Crystal; Space group; System; Theory; Remark; Result
BaLa2RuO6; No. 148; Lu-on-La substitution (LuLa), 1 of 8 replaced; HSE06; doubtful; calculated widest gap near the Fermi level 2.094 eV
SnPt2SSe5; No. 156; Te-on-S substitution (TeS), 1 of 4 replaced; r2SCANh; doubtful; "calculated widest gap near the Fermi level 0.325 eV; calculated gap between filled and empty levels 0.325 eV"
MgCuInTe3; Cm; Cd substituting for In, 1 in 6; PBEsol+D3(BJ); -; "calculated widest gap near the Fermi level 0.487 eV; calculated gap between filled and empty levels 0.000 eV"
Ge2TeS2; No. 9; Sn-on-Ge substitution (SnGe) (4-fold site), 1 of 12 replaced; HISS+SOC; -; "calculated widest gap near the Fermi level 2.414 eV; calculated gap between filled and empty levels 2.414 eV"